| formula | space group | method | remark | result | experiment |
|---|---|---|---|---|---|
| P4/nmm BiOI(001) on Pmc21 AlInN2(100) [wurtzite (11-20)] | - | r2SCAN+rVV10 with HSE06 band edges | - | valence band offset ΔE_v (positive if lower in AlInN2) -1.12 eV; conduction band offset ΔE_c (positive if lower in AlInN2) -1.62 eV | - |
| Ru(0001)/Bi2Se3(0001) contact | - | r2SCAN+rVV10 with HSE06 band edges | this method failed a lab check: a barrier's change between two metals on one substrate | Schottky barrier height for holes 1.15 eV | - |
| Cmcm ScSi(010) on P63/mmc Mg(0001) | - | r2SCAN+rVV10 | - | separation work 1.35 J/m²; shortest nearest-neighbor distance across the interface 2.77 Å; contact potential V_c -1.20 eV | - |
| stannite CuZn2GaS4 | - | r²SCAN | - | magnetization M 0.00 μ_B/atom | - |
| Pm-3m CsPbF3(100) on Fm-3m CaO(100) | - | r2SCAN+rVV10 | - | separation work 0.784 J/m²; shortest nearest-neighbor distance across the interface 2.30 Å; interfacial dipole energy 0.710 eV | - |
| NiO(100) on an InGaAs2(001) [zincblende (100)] substrate | - | r2SCAN+rVV10 | - | separation work 1.04 J/m²; shortest nearest-neighbor distance across the interface 1.97 Å; interfacial dipole energy -0.769 eV | - |
| Au(110) on a Rh2O3(001) substrate | - | r2SCAN+rVV10 | - | shortest nearest-neighbor distance across the interface 2.21 Å; interfacial dipole energy -0.930 eV | - |
| Bi2Ir2O7(111) on a HfS2(0001) substrate | - | r2SCAN+rVV10 | this method failed a lab check: work of separation | separation work 0.982 J/m² | - |
| KLaO2(0001) on a MgH2(110) substrate | - | r2SCAN+rVV10 | - | separation work 0.194 J/m²; shortest nearest-neighbor distance across the interface 2.64 Å; interfacial dipole energy -0.571 eV | - |
| CaZn2P2(0001) on an AlP(111)B substrate, lattice match 2 | - | r2SCAN+rVV10 | - | separation work 1.35 J/m²; shortest nearest-neighbor distance across the interface 2.24 Å; interfacial dipole energy 0.648 eV | - |
| SnSe2 on In2Se3-tet | - | HSE06 with r2SCAN's spin-orbit shift | unreliable, as it has next to no gap | computed E_g(In2Se3-tet) 1.50 eV; computed E_g(SnSe2) 1.45 eV | - |
| Ir(001) on Ga2O3(100) (β-gallia structure) | - | r2SCAN+rVV10 with HSE06 band edges | - | Schottky barrier height for electrons 0.803 eV | Ir on Ga2O3 (β): Schottky barrier for electrons = 1.29 eV (n-type, e-beam evaporated contact, ideality factor 1.45, I-V) |
| LuMg(110)/NaMgF3(010) contact | - | r2SCAN+rVV10 with HSE06 band edges | this method failed a lab check: a barrier's change between two metals on one substrate | Schottky barrier height for electrons 2.04 eV; Schottky barrier height for holes 7.57 eV | - |
| Cm AlGa3N4(010) [wurtzite (11-20)] on Pmc21 AlGaN2(100) [wurtzite (11-20)] | - | r2SCAN+rVV10 | - | separation work 5.02 J/m²; shortest nearest-neighbor distance across the interface 1.88 Å; interfacial dipole energy 0.240 eV | - |
| GaAs1−xSbx (x = 0.3125)/Al0.6875Ga0.3125As0.6875Sb0.3125 (substrate: InP(001)) | - | HSE06+SOC | - | conduction band offset ΔE_c (positive if lower in GaAs0.6875Sb0.3125) 0.507 eV; valence band offset ΔE_v (positive if lower in Al0.6875Ga0.3125As0.6875Sb0.3125) 0.368 eV; computed E_g(GaAs0.6875Sb0.3125) 0.628 eV; computed E_g(Al0.6875Ga0.3125As0.6875Sb0.3125) 1.50 eV | - |
| FeCoB2 | Pmc21 | r²SCAN | - | density 7.27 g/cm3; formation energy ΔE_cp relative to the most competing phases 41 meV per atom; electronic DOS g(E_F) 0.32 per eV per atom | - |